DFT results

Calculations on MgCdS2 (P-4m2) with RPA@r2SCAN yield a ΔEf of -1.31 eV/atom.